Computed values

crystal & theory & least direct gap in r2SCAN, from whose bands the model starts [eV] \\
\hline
calcite-type ScBO₃ & r2SCAN & 4.84 \\